{"compound": "NaTi2BS2", "space_group": "P-3m1, No. 164", "method": "a learned potential, which relaxed it where DFT didn't", "volume from machine-learning force field relaxation without DFT refinement [Å³/atom]": 15.18, "formation energy of the structure optimised solely with a machine-learnt potential [eV per atom]": -1.174, "energy above the convex hull after relaxation with a machine-learned potential alone [meV/atom]": 216}
{"compound": "La2YAu2", "space_group": "P4/mbm, No. 127", "method": "a learned potential, which relaxed it where DFT didn't", "volume from machine-learning force field relaxation without DFT refinement [Å³/atom]": 27.39, "formation energy of the structure optimised solely with a machine-learnt potential [eV per atom]": -0.646, "energy above the convex hull after relaxation with a machine-learned potential alone [meV/atom]": 30}
{"compound": "Sc2CCl", "space_group": "P63/mmc, No. 194", "method": "a learned potential, which relaxed it where DFT didn't", "volume from machine-learning force field relaxation without DFT refinement [Å³/atom]": 15.42, "formation energy of the structure optimised solely with a machine-learnt potential [eV per atom]": -1.357, "energy above the convex hull after relaxation with a machine-learned potential alone [meV/atom]": 9}
{"compound": "Cu4CdSeI4", "space_group": "I-4m2, No. 119", "method": "a learned potential, which relaxed it where DFT didn't", "volume from machine-learning force field relaxation without DFT refinement [Å³/atom]": 26.95, "formation energy of the structure optimised solely with a machine-learnt potential [eV per atom]": -0.370, "energy above the convex hull after relaxation with a machine-learned potential alone [meV/atom]": 25}
{"compound": "PbIBr", "space_group": "Pmmn", "method": "the learned potential PET-MAD, at its own relaxed structure and not DFT's", "volume from machine-learning force field relaxation without DFT refinement [Å³/atom]": 42.10, "formation energy of the structure optimised solely with a machine-learnt potential [eV per atom]": -0.882, "energy above the convex hull after relaxation with a machine-learned potential alone [meV/atom]": 39}
{"compound": "RbZn2BO4", "space_group": "P-62c, No. 190", "method": "a learned potential, which relaxed it where DFT didn't", "volume from machine-learning force field relaxation without DFT refinement [Å³/atom]": 14.29, "formation energy of the structure optimised solely with a machine-learnt potential [eV per atom]": -2.116, "energy above the convex hull after relaxation with a machine-learned potential alone [meV/atom]": 61}
{"compound": "CaSn4Sb4Te", "space_group": "I4/mmm, No. 139", "method": "a learned potential, which relaxed it where DFT didn't", "volume from machine-learning force field relaxation without DFT refinement [Å³/atom]": 28.93, "formation energy of the structure optimised solely with a machine-learnt potential [eV per atom]": -0.318, "energy above the convex hull after relaxation with a machine-learned potential alone [meV/atom]": 89}
{"compound": "Sc3Zr2S4", "space_group": "P-3m1, No. 164", "method": "a learned potential, which relaxed it where DFT didn't", "volume from machine-learning force field relaxation without DFT refinement [Å³/atom]": 18.11, "formation energy of the structure optimised solely with a machine-learnt potential [eV per atom]": -1.782, "energy above the convex hull after relaxation with a machine-learned potential alone [meV/atom]": 31}
{"compound": "TiO3H2", "space_group": "Amm2", "method": "the learned potential PET-MAD, at its own relaxed structure and not DFT's", "volume from machine-learning force field relaxation without DFT refinement [Å³/atom]": 8.64, "formation energy of the structure optimised solely with a machine-learnt potential [eV per atom]": -2.111, "energy above the convex hull after relaxation with a machine-learned potential alone [meV/atom]": 83}
{"compound": "Li2Zr2P3", "space_group": "R-3m, No. 166", "method": "a learned potential, which relaxed it where DFT didn't", "volume from machine-learning force field relaxation without DFT refinement [Å³/atom]": 16.99, "formation energy of the structure optimised solely with a machine-learnt potential [eV per atom]": -1.184, "energy above the convex hull after relaxation with a machine-learned potential alone [meV/atom]": 8}
{"compound": "Li4Y3Pd4Sb4", "space_group": "P-43m, No. 215", "method": "a learned potential, which relaxed it where DFT didn't", "volume from machine-learning force field relaxation without DFT refinement [Å³/atom]": 19.00, "formation energy of the structure optimised solely with a machine-learnt potential [eV per atom]": -0.973, "energy above the convex hull after relaxation with a machine-learned potential alone [meV/atom]": 54}
{"compound": "Cs3AuHg", "space_group": "R3c, No. 161", "method": "a learned potential, which relaxed it where DFT didn't", "volume from machine-learning force field relaxation without DFT refinement [Å³/atom]": 54.97, "formation energy of the structure optimised solely with a machine-learnt potential [eV per atom]": -0.117, "energy above the convex hull after relaxation with a machine-learned potential alone [meV/atom]": 54}
{"compound": "Ti2Sn2SbTe", "space_group": "P4mm, No. 99", "method": "a learned potential, which relaxed it where DFT didn't", "volume from machine-learning force field relaxation without DFT refinement [Å³/atom]": 21.69, "formation energy of the structure optimised solely with a machine-learnt potential [eV per atom]": -0.400, "energy above the convex hull after relaxation with a machine-learned potential alone [meV/atom]": 80}
{"compound": "La2ReO2N2", "space_group": "I4/mmm, No. 139", "method": "a learned potential, which relaxed it where DFT didn't", "volume from machine-learning force field relaxation without DFT refinement [Å³/atom]": 15.15, "formation energy of the structure optimised solely with a machine-learnt potential [eV per atom]": -2.035, "energy above the convex hull after relaxation with a machine-learned potential alone [meV/atom]": 109}
{"compound": "HgTiO3", "space_group": "C2/m, No. 12", "method": "a learned potential, which relaxed it where DFT didn't", "volume from machine-learning force field relaxation without DFT refinement [Å³/atom]": 13.61, "formation energy of the structure optimised solely with a machine-learnt potential [eV per atom]": -2.116, "energy above the convex hull after relaxation with a machine-learned potential alone [meV/atom]": 24}
{"compound": "KLi2Ni2N2", "space_group": "Cmmm, No. 65", "method": "a learned potential, which relaxed it where DFT didn't", "volume from machine-learning force field relaxation without DFT refinement [Å³/atom]": 14.40, "formation energy of the structure optimised solely with a machine-learnt potential [eV per atom]": -0.259, "energy above the convex hull after relaxation with a machine-learned potential alone [meV/atom]": -11}